{"formula": "monoclinic NiPdS₃", "sg": "P2₁/m", "xc": "r2SCAN+rVV10", "G-modulus [GPa]": 16, "elastic modulus (E) [GPa]": 41}